Computed values

theta-Al2O3, H_i–F_O complex, charge -1, spin 1/2, on the O site with 3 Al at a mean 1.83 Å, about C1 symmetry, nucleus: O with 3 Al at 1.78 to 1.85 Å, 3.37 Å from the atom with the most spin | r2SCAN on HSE06 geometries (remark: this charge is never the stable one; in a test radical the isotropic part was over 25% off the all-electron value) | ¹⁷O hyperfine coupling (A_xx + A_yy + A_zz)/3: -81.3 MHz | A_dip(¹⁷O) (A∥ = A_iso + 2A_dip): -5.25 MHz